Computed values

KLaMnTe3 (space group Cmcm); r2SCAN+rVV10; mean Bader basin volume (K): 23.0 Å³; mean Bader basin volume (La): 23.3 Å³; mean Bader basin volume (Mn): 16.6 Å³; mean Bader basin volume (Te): 49.8 Å³
Au4Ge2La3 (space group No. 12); DFT (r2SCAN); states at Fermi level with spin-orbit coupling: 0.24 per eV per atom